Calculated properties

- InAu$_{2}$Pd [P4/mmm]: DFT (r2SCAN) (remark: without LO-TO splitting) top optical phonon 157 cm⁻¹
- InCo$_{7}$ [Fm-3m], at the lattice parameters of Rh$_{7}$In: HSEsol net moment 1.69 μB per atom
- Al$_{3}$Pd$_{2}$Y [P6/mmm], biaxial ε$_{∥}$ = +3%, (10-10) plane: hybrid DFT (HSE06) density of states within about 0.2 eV of the Fermi level 0.358 states/eV per atom, energy relative to the unstrained cell 22.52 meV/atom, mean in-plane stress, positive in tension 6.426 GPa
- Rh2PtCu3 [Pm]: SOGGA volume 12.7 Å³ per atom